crystal  system  method  remark  binding energy to the surface (negative if bound) [eV]
AlMe3 adsorbed on α-cristobalite SiO2(101) with 2.4 OSiMe3 and 2.4 OH per nm²  adsorbed without dissociation, 0.61/nm²  rev-vdW-DF2//r2SCAN+rVV10  not checked against measurements; distant slab atoms move, so it may depend on the cell's size; one of several forms of this termination; counts from the monomer, though the vapour can be largely dimers  -0.76